First-principles data

Q: What does r2SCAN + T-matrix and Boltzmann transport give for a Mo dopant on a Zn site (MoZn) in zinc oxide ZnO (defects of charge +4 at 1×10²⁰ cm⁻³, no scattering by free electrons or holes, mean over crystal directions) (remark: this method missed its lab check on dopants that give free carriers; the defect's scattering is probably a little low; the change in the bonds probably reaches beyond the atoms calculated; rough, as a distortion around the defect is nearly unstable)?
A: The κ$_{ph}$ at T = 200 K is 23.0 W/m-K, the κ$_{ph}$ at T = 400 K is 14.3 W/m-K and the κ$_{ph}$ at T = 600 K is 10.4 W/m-K.

Q: What does HSE06 (partly with r2SCAN force constants) + T-matrix and Boltzmann transport give for a Mo dopant on a Si site (MoSi) in 3C-SiC ([defect] = 1×10²⁰ cm⁻³, q = +2, ignoring scattering from mobile carriers) (remark: the same calculation in r2SCAN missed its lab check on dopants that give free carriers; the defect's scattering is probably a little low; may not be converged in the phonon mesh; from a small supercell, whose images affect the defect strongly)?
A: The κ$_{ph}$ at T = 200 K is 282 W/m-K, the κ$_{ph}$ at T = 400 K is 166 W/m-K and the κ$_{ph}$ at T = 600 K is 122 W/m-K.